LDA run on WMoO6 [Pmc21], sheet, 2 layers (remark: doubtful) finished: electron affinity = 8.47 eV
PET-MAD-S 1.6+D3(BJ) (machine-learned potential) run on AlGa2P3 [I-4m2, #119] finished: volume = 20.0 Å³/atom
AM05 run on C4Ta3Zr [Pm-3m, #221], neutral missing Ta atom (v_Ta), periodic cell with 32 atoms finished: density of states within about 0.4 eV of the Fermi level = 0.259 states/eV per atom
PET-MAD-S 1.6 (machine-learned potential) run on Pt2Th [Fd-3m, #227], neutral missing Th atom (v_Th), Pt-rich case, periodic cell with 24 atoms finished: formation energy = -3.39 eV
EAM (force field) run on Al4CuPt [Cmme, #67], (110) face, 6.6 Å thick layer finished: surface energy = 1.30 J/m2
PBE run on hexagonal tantalum disilicide, (0001) face, 13.1 Å thick layer finished: work function = 4.38 eV [experiment: TaSi2 (P6222): work function = 4.71 eV (298 K)]
PBE run on GeSi [P3m1, #156], (11-20) face, 4.0 Å layer with hydrogen surface passivation finished: electron affinity = 2.90 eV
PBE run on TaNbAs2O10 [Pm] finished: lattice constant a = 4.434 Å, lattice constant b = 3.823 Å, lattice constant c = 11.54 Å
PET-OMAD-S (machine-learned potential) run on LaRuSi3 [I4mm], (100) surface, 6.4 Å film finished: surface energy = 1.23 J/m2
PBE+D3(BJ) run on 4H-tin disulfide, P dopant on a S site (P_S) (site 1 of 2), substituted fraction x = 1/16 finished: lattice constant a = 3.688 Å, lattice constant c = 11.33 Å, mean distance from the doped site to its 3 nearest neighbours = 2.587 Å, change in volume per atom = -1.478 %
PBE run on O4TiV [Cmmm, #65], neutral missing Ti atom (Va_Ti), periodic cell with 24 atoms (remark: doubtful: the average over energy may be far from the value at the Fermi level itself, and can even change the other way) finished: density of states within about 0.4 eV of the Fermi level = 0.043 states/eV per atom
HSE06@PBE run on Ge2Mg6Si [Immm, #71] finished: calculated band gap = 0.54 eV